MgZr2Sn in I4/mmm, neutral magnesium on the zirconium site (MgZr), periodic cell with 36 atoms
functional: HSEsol
electronic density of states near the Fermi level (within about 0.4 eV): 0.515 states/eV per atom

HfI4 in P-1, neutral hydrogen interstitial (H_{i}), 30-site supercell, μ_Hf at the Hf-rich limit
functional: HSE06+D3(BJ)
remark: doubtful: it includes the strain energy of another functional's geometry
E_f: 1.89 eV